crystal	symmetry	functional	magnetic moment per atom [μ_B/atom]	lab value
Pd2CuGa6	P-3m1	r2SCAN meta-GGA	0.00	-
cesium hexafluoroantimonate	R3̄, rhombohedral	GGA-PBE	0.00	-
PbInTi₆	Fm3̄m, cubic	r2SCAN meta-GGA	1.16	-
CrIClF	Fddd, orthorhombic	r²SCAN+U	0.00	-
antifluorite lithium sulfide	Fm3̄m, cubic	r²SCAN+rVV10	0.00	-
FeMg₃O₄	P1̄, triclinic	r²SCAN+U	0.00	-
KAsTeO6	P312	r²SCANh	0.00	-
Co2Cr2O7	C2/m	r²SCAN+U	0.00	-
BiMg2VO6	Cmcm	r²SCAN+rVV10	0.00	-
CrSeCl	Pmmn, orthorhombic	GGA-PBE	1.00	-
BiBeCl5	Cmcm	r²SCAN+rVV10	0.00	-
Ni₂MgF₆	P4₂/mnm, tetragonal	r²SCAN+rVV10	0.00	-
lithium disilicate	Ccc2, orthorhombic	r²SCAN+U+rVV10	0.00	-
MnCr2S4	P63mc	HSE06 hybrid DFT	0.86	MnCr2S4 (spinel, Fd-3m): saturation moment per atom = 0.171 μB (1.5 K, extrapolated to zero field, magnetization)
Ni₃YB	Pm3̄m, cubic	r2SCAN meta-GGA	0.00	-
delta2-molybdenum mononitride	-	GGA-PBE	0.00	-